DFT results

1. Pt2MnCa2 [Immm]: r²SCAN resistivity times mean free path along worst axis 26.5 ×10⁻¹⁶ Ω m²
2. CrFe2Ir [I4/mmm]: r²SCAN resistivity times mean free path along worst axis 9.51 ×10⁻¹⁶ Ω m², spin polarisation of current -29 %
3. In5AuSr [P4/mmm]: r²SCAN resistivity times mean free path along worst axis 16.7 ×10⁻¹⁶ Ω m²
4. Sc2GeSe [Pmmn]: r²SCAN resistivity times mean free path along worst axis 68.7 ×10⁻¹⁶ Ω m²